tetragonal SrSnN2 [No. 122] by HSE06 (remark: without LO-TO splitting) => maximum zone-center phonon frequency (no LO-TO splitting) 698 1/cm
trigonal ScAlWO6 [No. 149] by PET-OMAD-S+D3(BJ) (machine-learned potential) (remark: without LO-TO splitting) => maximum zone-center phonon frequency (no LO-TO splitting) 818 1/cm
BiSb3 [R-3m] by PBEsol (remark: without LO-TO splitting) => maximum zone-center phonon frequency (no LO-TO splitting) 138 1/cm
RbIrS2 [R-3m] by r2SCAN (remark: without LO-TO splitting) => maximum zone-center phonon frequency (no LO-TO splitting) 346 1/cm
monoclinic Ba2CdB2O6 [No. 12], uniaxial strain ∥ [010]: +2% by PBEsol (remark: without LO-TO splitting) => maximum zone-center phonon frequency (no LO-TO splitting) 1215 1/cm
stannite copper cadmium tin sulfide, uniaxial strain ∥ [001]: -1.2% by r2SCAN (remark: without LO-TO splitting) => maximum zone-center phonon frequency (no LO-TO splitting) 347 1/cm
monoclinic tungsten diarsenide [No. 12], uniaxial strain ∥ [010]: +2% by HSE06 (remark: without LO-TO splitting) => maximum zone-center phonon frequency (no LO-TO splitting) 314 1/cm
SnGeSeTe [Pmn21] by LDA (remark: without LO-TO splitting) => maximum zone-center phonon frequency (no LO-TO splitting) 175 1/cm
tetragonal Mg2ZrIn [No. 123] by HISS (remark: without LO-TO splitting) => maximum zone-center phonon frequency (no LO-TO splitting) 230 1/cm
rhombohedral Pb4SSe2Te [No. 160], pressurized to 6 GPa by GFN1-xTB (tight binding) (remark: without LO-TO splitting) => maximum zone-center phonon frequency (no LO-TO splitting) 281 1/cm
cubic MgZrRu4 [No. 216], (001) biaxial strain, ε = +2% by r2SCAN (remark: without LO-TO splitting) => maximum zone-center phonon frequency (no LO-TO splitting) 305 1/cm
orthorhombic barium metavanadate [No. 55] by r2SCAN (remark: without LO-TO splitting) => maximum zone-center phonon frequency (no LO-TO splitting) 987 1/cm